Calculated properties

Q: What does LDA give for PtSTe (space group Cm) (uniaxial strain ε = +1.5% along [010])?
A: The calculated band gap is 0.0 eV.

Q: What does r2SCAN give for Nb2AsP (space group Cm) (-3% uniaxial strain along [100])?
A: The longest distance from Nb to its first shell of neighbours is 2.633 Å and the mean transverse strain is 0.786 %.

Q: What does PBE give for Li8SnO6 (space group P63cm) (remark: doubtful: it includes the strain energy of another functional's geometry)?
A: The formation energy is -1.8 eV per atom.

Task: estimate the PBEsol result for YCdInO4 (space group R3m).
Answer: mean electron effective mass 0.20 electron masses

Task: estimate the LDA result for Cu2TlSe2 (space group I4/mmm).
Answer: calculated band gap 0.0 eV

Q: What does rigid-ion Morse (force field) give for GeSiO4 (space group Cmmm) (+1.5% biaxial strain in (001), no Poisson relaxation) (remark: without LO-TO splitting)?
A: The highest zone-center phonon frequency is 967 cm⁻¹.

Task: estimate the MACE-MPA-0 (machine-learned potential) result for In3AsSb2 (space group I-4m2).
Answer: lowest optical phonon at the zone centre (negative if imaginary) 43.67 cm⁻¹

Task: estimate the Stillinger-Weber (force field) result for CdHgZn2Te4 (space group Cm) (+1% uniaxial strain along [010]).
Answer: energy relative to the unstrained cell 0.549 meV/atom and uniaxial stress, positive in tension 0.577 GPa